CsHBr2 (space group I4/mcm, no. 140) by PET-MAD-S 1.6 (machine-learned potential) -> volume 35 Å³ per atom